Simulation summary

| Compound | Space group | System | Functional | Calculated bandgap energy [eV] | experiment |
|---|---|---|---|---|---|
| ZnSiN2 | R-3m, no. 166 | (11-20) slab, 5.6 Å thick | LDA | 1.31 | - |
| chalcopyrite AgGaTe2 | - | (110) slab, 4.4 Å thick | HSE06@PBE | 2.56 | bulk AgGaTe2 (chalcopyrite, I-42d): band gap = 1.32 eV (direct) |
| Sc2CO | R-3m, no. 166 | - | r²SCAN | 0.00 | - |
| Ga4AlSb2As3 | Cm, no. 8 | - | optB88-vdW | 0.00 | - |